compound & space group & case & theory & remark & result \\
\hline
monoclinic CdHgZn2Te4 & Cm & (001)-plane biaxial strain: -1% & PBEsol & - & average volume per atom 30.8 Å3/atom \\
Ti4Mo5Al & P4/mmm & - & PET-OMat-S (machine-learned potential) & - & average volume per atom 15.8 Å3/atom \\
cubic WPd12 & Im-3 & - & GFN1-xTB (tight binding) & - & average volume per atom 16.3 Å3/atom \\
hexagonal LuIrAl & P-62m & - & SevenNet-l3i5 (machine-learned potential) & doubtful: it relaxed to a cell whose proportions differ from the given one's by over 8% & frequency of the lowest Γ-point optical mode (negative values denote imaginary frequencies) 61.57 cm^-1 \\
monoclinic ZrVO4 & P2/c & spin-paired calculation & r2SCAN & - & average volume per atom 10.4 Å3/atom \\
hexagonal CaAl2P2 & P63/mmc & - & r²SCAN+D3(BJ) & - & harmonic mean of the directional hole effective masses 0.248 mₑ \\
hexagonal Cu3GeTe2 & P63/mmc & - & r²SCAN+rVV10 & - & theoretical density 7.252 g/cm3; avg. NN distance rNN 2.562 Å; a-axis lattice constant 4.140 Å; cell length c 15.99 Å; avg. 1NN shell distance (Cu site) 2.688 Å \\
ZnSnBi2 & Fm-3m & - & r2SCAN & - & theoretical density 9.200 g/cm3; avg. NN distance rNN 3.280 Å; a-axis lattice constant 7.575 Å; mean bond length between the Zn site and its 8 nearest neighbours 3.280 Å \\
tetragonal CeNi2P2 & I4/mmm & (100)-plane biaxial strain: -0.8% & PBEsol & doubtful: the average over energy may be far from the value at the Fermi level itself, and can even change the other way & N(E) within ~0.2 eV of EF 0.999 states/eV per atom \\
monoclinic K4NiPdS4 & C2/m & - & GW (G0W0 from r²SCAN) & - & calculated Eg 2.04 eV \\
tetragonal ZrSnS4 & P-4m2 & - & PET-MAD-S 1.6+D3(BJ) (machine-learned potential) & - & average volume per atom 23.3 Å3/atom \\
Sr3PbS4 & P4/mmm & on the lattice of Sr3CaS4 & r2SCAN & - & Debye temperature ΘD from the average sound velocity 303.5 K \\